Computed values

an extra Zn atom in amorphous La2O3, charge +1, Fermi level at mid-gap, mean over cells' lowest sites; r2SCAN meta-GGA (remark: not checked against measurements; a learned potential made the glass; charge or spin leaves the guest in some cells; the glass settled further in some cells); solution energy (against bulk Zn): 0.59 eV; solution energy (against a free Zn atom): -0.88 eV
W2C (space group #162), O at a vacancy trap on the C sublattice, the lowest of the inequivalent C sites, O next to 4 W and 2 C, including the vacancy's formation, O taken from O2 gas, removed C referred to the pure element; RPBE on rescaled r2SCAN geometries (remark: not checked against measurements); solution energy (without zero-point energy): -0.47 eV; solution energy (with zero-point energy from r2SCAN): -0.40 eV
TiSi (space group #62), Au atom occupying a Ti lattice site; optB86b-vdW on r2SCAN geometries (remark: not checked against measurements); solution energy (against bulk Au and bulk Ti): 3.23 eV
Ni2Al3 (space group #164), He at a vacancy trap on the Ni sublattice, He next to 8 Al and 5 Ni, including the vacancy's formation, He taken from He gas, removed Ni referred to the pure element; r2SCAN meta-GGA (remark: not checked against measurements; a site further from the vacancy may bind it more); solution energy (without zero-point energy): 3.85 eV; solution energy (with zero-point energy): 3.94 eV
AuAl2 (space group #225), Ti atom occupying an Al lattice site; optB86b-vdW on r2SCAN geometries (remark: not checked against measurements); solution energy (against bulk Ti and bulk Al): 0.58 eV
amorphous ZrSiO4 with one added Ru atom, charge +2, Fermi level at mid-gap, mean over cells' lowest sites; DD-PBE0 on r2SCAN geometries (remark: not checked against measurements; a learned potential made the glass); solution energy (against a free Ru atom): -3.61 eV
NiSi2 (space group #225), Pd at an interstitial site; RPBE on r2SCAN geometries (remark: not checked against measurements; it pushes an atom of Ni off its site); solution energy (against bulk Pd): 1.36 eV
TaSi2 (space group P6222), Zr on Si's site; PBEsol on r2SCAN geometries (remark: not checked against measurements); solution energy (against bulk Zr and bulk Si): 2.16 eV